With r2SCAN meta-GGA, we obtain for the (001) surface of Mg2Ti3O8 (P-1) an ionisation energy of 6.39 eV.
With r2SCANh, we obtain for Ga7 N8 Sc1 (Cm) an atomic volume of 11.7 Å^3/atom.
Calculations on As1 Hg1 Sb1 Sn3 (P2<sub>1</sub>/m) with r2SCAN+rVV10 yield a bulk modulus B<sub>0</sub> of 54 GPa.
With r2SCAN meta-GGA, we obtain for Li1 Si1 (Fd-3m) a net magnetic moment μ of 0.00 μB/atom.
With r2SCAN meta-GGA, we obtain for Al1 B12 Mg2 Ti3 (P6/mmm) an E<sub>f</sub> of -0.65 eV atom⁻¹.
Calculations on Al4 Ca1 Ge4 Mg1 Zn4 (P-3m1) (pair: Ca Mg) with a learned potential, in random cells that it relaxed and DFT didn't yield a MLIP ordering energy (MLIP-relaxed cells, no DFT relaxation) of 3 meV atom⁻¹.
With Boltzmann equation in r2SCAN+U, with O's mass set to 4, we obtain for NiO (Fm-3m) (temperature: 300, mass of: O, mass: 4.0) a mean relative phonon linewidth at 300 K (BTE, r2SCAN+U, one element's mass changed) of 1.20 %, a relative coherence contribution to the lattice thermal conductivity at 300 K (BTE, r2SCAN+U, mass of one element modified) of 0.17 %, a proportion of heat-carrying phonon scattering caused by 4-phonon interactions at 300 K (Peierls-Boltzmann equation, r2SCAN with a Hubbard U correction, one element assigned a different mass) of 9.0 % and a mean free path above which phonons carry half of the heat at 300 K (Boltzmann transport equation, r²SCAN+U, altered mass for one element) of 173.2 nm.
With r2SCAN+rVV10, we obtain for Al3 B4 W4 (P4<sub>2</sub>/nmc) a mass density of 11.51 g/cm³, an energy relative to the most stable decomposition products of 22 meV atom⁻¹, a cohesive energy E<sub>c</sub> of 6.68 eV atom⁻¹ and a total DOS at the Fermi energy of 0.21 per eV per atom.
Calculations on S1 Te2 Ti2 (R-3m) with r2SCAN+rVV10 yield a mass density of 5.76 g/cm³, an energy relative to the most stable decomposition products of 36 meV atom⁻¹, a cohesive energy E<sub>c</sub> of 4.72 eV atom⁻¹ and a total DOS at the Fermi energy of 0.28 per eV per atom.
Calculations on In3 Se1 (R-3m) with r2SCAN+rVV10 yield a net magnetic moment μ of 0.00 μB/atom.
With r2SCAN+DMFT at 600 K with no U on the anions and a fixed double counting, we obtain for Fe4 Ga1 Ge1 Te3 (P-3m1) (double counting: fixed, bands: r2scan, kelvin: 600, wavelength: 5000) a PM-phase bandgap E<sub>g</sub> in the DMFT calculation of optical spectra of 0.0 eV, a DMFT-calculated reflectivity R at λ = 5000 nm of 68 %, an α<sub>DMFT</sub>(λ = 5000 nm) of 13.7 per μm, an optical spectral weight ratio SW_DMFT/SW_band (0.5 eV cutoff) of 72 %, a solar-weighted absorptance of a smooth, flat surface from dynamical mean-field theory of 58 % and a T<sub>vis</sub> of a 10 nm metal film from DMFT of 39 %.
With HSE06 hybrid DFT, we obtain for In1 P1 S1 Zn1 (R3m) a calculated energy band gap of 1.72 eV.
Calculations on Dy2 Mg1 O6 Ti1 (Pm) with HSE06 hybrid DFT (remark: 4f levels left out) yield a calculated lowest direct bandgap of 4.96 eV and a calculated E<sub>gap</sub> with SO coupling of 4.87 eV.
With r2SCAN+U, we obtain for O3 Ti2 (Pbca) an E<sub>f</sub> of -3.13 eV atom⁻¹. As measured, O3 Ti2 (corundum, R-3c) has a formation enthalpy of -367 kcal/mol.
Calculations on Fe1 O8 Sb1 Sn2 (P2) with r2SCAN+U yield a mass density of 6.60 g/cm³ and an energy relative to the most stable decomposition products of 18 meV atom⁻¹.
With r2SCAN meta-GGA, we obtain for Zr3Ru2CuIn3 (P-62m) a G of 69 GPa and a Young's modulus of elasticity of 179 GPa.
Calculations on O12 Rb2 Sb2 U1 W1 (P2) with HSE06 hybrid DFT yield a calculated energy band gap of 3.69 eV.
With DD-r2SCANH with spin-orbit coupling, we obtain for Se3 Zr1 (P2<sub>1</sub>/m) a calculated energy band gap of 1.07 eV. Experiment gives it an optical gap of 1.2 eV (Se3 Zr1 type, optical absorption).
With r2SCAN meta-GGA, we obtain for Al3 Ni2 Ru1 (P-3m1) an atomic volume of 12.3 Å^3/atom.
With r2SCAN meta-GGA, we obtain for Cd8 Se1 Te7 (F-43m) a r2SCAN electronic dielectric constant of 7.42.
With r2SCAN+rVV10, we obtain for BaSrErSbO6 (Cm) (remark: 4f levels left out) a calculated energy band gap of 4.60 eV.
With r2SCAN meta-GGA, we obtain for Sc4CN3 (Pm-3m) a mass density of 4.14 g/cm³, an energy relative to the most stable decomposition products of 114 meV atom⁻¹, a cohesive energy E<sub>c</sub> of 6.43 eV atom⁻¹ and a total DOS at the Fermi energy of 0.23 per eV per atom.
Calculations on Na6 O7 Pd1 Sc2 (P-1) with r2SCAN+rVV10 yield a mass density of 3.63 g/cm³, an energy relative to the most stable decomposition products of 63 meV atom⁻¹ and a cohesive energy E<sub>c</sub> of 4.65 eV atom⁻¹.
With HSE06+D3, we obtain for S2 Se1 (P-3m1) a calculated lowest direct bandgap of 1.39 eV, a calculated E<sub>gap</sub> with SO coupling of 1.02 eV, a mass density of 4.00 g/cm³ and an energy relative to the most stable decomposition products of 366 meV atom⁻¹.